{"compound": "reaction Ir(cod)(Cp)* → Ir(cyclo[CH2CH2CHCHCH2CHCHCH])(Cp)* + H* on Ir(100)", "system": "cod: 1,5-cyclooctadiene", "method": "harmonic transition-state theory on RPBE//rev-vdW-DF2", "log₁₀ of the forward rate constant k_f (s⁻¹) at 200 °C": 4.0, "log₁₀ of the forward rate constant k_f (s⁻¹) at 300 °C": 5.5, "log₁₀ of the forward rate constant k_f (s⁻¹) at 400 °C": 6.5, "log10 of the reactive sticking coefficient at 300 °C": -11.7}
{"compound": "surface reaction SiH(CH3)3_ads → Si(CH3)3_ads + H_ads on Mo(110) with 10.7 × 10¹⁴ cm⁻² of preadsorbed O", "system": "1.12 nm² surface supercell", "method": "harmonic transition-state theory on RPBE//rev-vdW-DF2", "remark": "the layer has a lower arrangement that the search missed; the barrier may be too high, as the path starts above the reactants' lowest state; the saddle has no imaginary mode on a rigid slab; may be too fast, as any rise to the separated fragments isn't counted", "log₁₀ of the forward rate constant k_f (s⁻¹) at 200 °C": -1.4, "log₁₀ of the forward rate constant k_f (s⁻¹) at 300 °C": 0.9, "log₁₀ of the forward rate constant k_f (s⁻¹) at 400 °C": 2.6}
{"compound": "dissociation of adsorbed Rh(CH2CHCH2)(CO)2 into adsorbed Rh(CH2CHCH)(CO)2 and H on NH-precovered Rh(111) (6.0 NH per nm²)", "system": "1.01 nm² surface supercell", "method": "harmonic transition-state theory on rev-vdW-DF2", "remark": "this method missed its lab check on clean surfaces' barriers; the layer rearranges into a higher form than its reference, and a lower one may exist; may be too fast, as any rise to the separated fragments isn't counted", "log₁₀ of the forward rate constant k_f (s⁻¹) at 200 °C": 4.3, "log₁₀ of the forward rate constant k_f (s⁻¹) at 300 °C": 5.8, "log₁₀ of the forward rate constant k_f (s⁻¹) at 400 °C": 6.8, "decadic logarithm of the reactive sticking coefficient at 300 °C in the absence of blocking by the layer": 0.0}
{"compound": "the reaction H2O* → OH* + H* on Ru(10-15) precovered with 0.6 cymene per nm²", "system": "1.69 nm² cell, cymene: p-cymene", "method": "harmonic transition-state theory on rev-vdW-DF2", "remark": "this method missed its lab check on clean surfaces' barriers; the search may have missed a lower arrangement of the layer", "log₁₀ of the forward rate constant k_f (s⁻¹) at 200 °C": 7.3, "log₁₀ of the forward rate constant k_f (s⁻¹) at 300 °C": 8.2, "log₁₀ of the forward rate constant k_f (s⁻¹) at 400 °C": 8.8, "lg(k_rev/s⁻¹) at 300 °C, site-normalised, unit coverages": 0.1}
{"compound": "reaction Ru(acac)2(CO)2* → Ru(acac)2(CO)* + CO* on Al-terminated RuAl(100) precovered with 1.9 acac per nm²", "system": "1.61 nm² cell, acac: acetylacetonate", "method": "harmonic transition-state theory on rev-vdW-DF2", "remark": "this method missed its lab check on clean surfaces' barriers; an adsorbed state may be short-lived; may be too fast, as any rise to the separated fragments isn't counted", "log₁₀ of the forward rate constant k_f (s⁻¹) at 200 °C": -0.1, "log₁₀ of the forward rate constant k_f (s⁻¹) at 300 °C": 2.1, "log₁₀ of the forward rate constant k_f (s⁻¹) at 400 °C": 3.7}
{"compound": "COH(ads) → CO(ads) + H(ads) on Al-terminated NiAl(100)", "method": "harmonic transition-state theory on optB88-vdW//rev-vdW-DF2", "remark": "the same calculation in rev-vdW-DF2 missed its lab check on barriers; only an estimate, as no saddle converged", "log₁₀ of the forward rate constant k_f (s⁻¹) at 200 °C": 5.8, "log₁₀ of the forward rate constant k_f (s⁻¹) at 300 °C": 6.8, "log₁₀ of the forward rate constant k_f (s⁻¹) at 400 °C": 7.6, "lg(k_rev/s⁻¹) at 300 °C, site-normalised, unit coverages": -5.3}